When the (110) face of Zr4Zn3Al (P4/mmm) (6.5 Å thin film) is calculated with r²SCAN+SOC (remark: doubtful: it includes the strain energy of another functional's geometry), the E_surf is 1.71 J/m2.
When W3Si5C8 (Pm) is calculated with r²SCAN, the average DOS within approximately ±0.4 eV of the Fermi level is 0.336 states/eV per atom.
We ran r²SCAN on the Sn_Si^{0} defect (site 2 of 4) in ordered Sn0.25Si0.25Ge0.5 (Cm) (32-atom cell, chemical potentials of the pure elements) and found that its defect formation enthalpy ΔH_f is 0.10 eV.
When an ultrathin sheet of GeBiSbTe4 is calculated with LAK, the calculated largest energy gap near the Fermi level is 0.886 eV and the calculated electronic gap between occupied and empty levels is 0.886 eV.